Simulation summary

r2SCAN run on wurtzite AlN in P63mc, complex formed by a N vacancy defect and a Zn atom occupying an Al lattice site (VN–ZnAl), charge 0 (remark: such values missed their lab check) finished: initial-state N 1s binding-energy shift from the perfect crystal (mean over 2 atoms 2.5 Å from the defect's centre, the lower in value of 2 sorts there) = -0.32 eV, initial-state N 1s binding-energy shift from the perfect crystal (one atom 2.5 Å from the defect's centre, the higher in value of 2 sorts there) = -0.27 eV, initial-state N 1s binding-energy shift from the perfect crystal (one atom 2.9 Å from the defect's centre) = 0.14 eV, initial-state N 1s binding-energy shift from the perfect crystal (mean over 2 atoms 3.2 Å from the defect's centre) = 0.19 eV, initial-state N 1s binding-energy shift from the perfect crystal (mean over 2 atoms 3.6 Å from the defect's centre) = 0.29 eV, initial-state N 1s binding-energy shift from the perfect crystal (one atom 3.9 Å from the defect's centre) = 0.22 eV